Computed values

| formula | symmetry | case | functional | result |
|---|---|---|---|---|
| GdLiO2 | Pnma, orthorhombic | - | HSEsol | net magnetization 1.75 μB/atom |
| AlCo3Sc2 | - | slab cut parallel to the (10-10) plane, around 9 Å in thickness, indices relative to the ordered structure's axes, outermost Co exchanged for Fe | DFT-HSE06 | theoretical band gap E_g 0.00 eV |
| LaNNiSi | P4/nmm, tetragonal | neutral La monovacancy (V(La)), 32-atom simulation cell | DFT (LDA) | mean density of states in a window of roughly ±0.4 eV centred on E_F 0.463 states/eV per atom |
| MoPt10Ta5 | Immm, orthorhombic | - | DFT-PBEsol | volume 15.6 Å^3/atom |